DFT results

GFN1-xTB (tight binding) predicts that SiSn [P-6m2] (+1% biaxial strain in the (0001) plane) has an average volume per atom of 27.5 Å³ per atom.